{"compound": "Ga2GeTe", "space_group": "I-42d", "method": "r²SCAN", "conduction-band effective mass [m_0]": 0.04}
{"compound": "Al1 Ga1 Mg2 S5", "space_group": "C2/m", "method": "r2SCAN+D3(BJ)", "remark": "doubtful", "conduction-band effective mass [m_0]": 0.35}
{"compound": "Cd1 In3 P3 Se3 Zn2", "space_group": "Cm", "method": "GGA-PBEsol", "conduction-band effective mass [m_0]": 0.06}
{"compound": "Ga8Te3Se5", "space_group": "Cm", "method": "r2SCAN+D3(BJ)", "conduction-band effective mass [m_0]": 0.15}
{"compound": "Cd2 In1 Na1 S4", "space_group": "I-42m", "method": "r²SCAN", "conduction-band effective mass [m_0]": 0.21}
{"compound": "Ag2 Be1 Se2 Si1 Te2", "space_group": "C2", "method": "GGA-PBEsol", "conduction-band effective mass [m_0]": 0.13}
{"compound": "Sb8SeS5Te6", "space_group": "Cm", "method": "r2SCAN+D3(BJ)", "conduction-band effective mass [m_0]": 0.21}
{"compound": "F5 Ga1 Ge1", "space_group": "C2/c", "method": "AM05", "conduction-band effective mass [m_0]": 0.92}
{"compound": "Hf1 Mg4 O12 Ti2 Zr1", "space_group": "R3", "method": "N12", "remark": "doubtful", "conduction-band effective mass [m_0]": 5.23}
{"compound": "germanous oxide", "space_group": "Imm2", "method": "HSE", "conduction-band effective mass [m_0]": 0.73}
{"compound": "SBN50", "space_group": "P2/m", "method": "r²SCAN", "conduction-band effective mass [m_0]": 0.87}
{"compound": "copper gallium ditelluride", "space_group": "Fdd2", "method": "GGA-PBEsol", "conduction-band effective mass [m_0]": 0.04}
{"compound": "As2 Ca1 Sr1 Zn1", "space_group": "Cmc21", "method": "r2SCAN+D4", "conduction-band effective mass [m_0]": 0.31}
{"compound": "CsK2Br3", "space_group": "P-3m1", "method": "r2SCAN+rVV10", "conduction-band effective mass [m_0]": 0.39}
{"compound": "B2 Ba1 O7 Sb2", "space_group": "R32", "method": "vdW-DF3-opt1", "conduction-band effective mass [m_0]": 0.65}
{"compound": "Hf2ZrS3Se3", "space_group": "P31m", "system": "sheet, 3 layers", "method": "HSEsol+SOC", "conduction-band effective mass [m_0]": 0.42}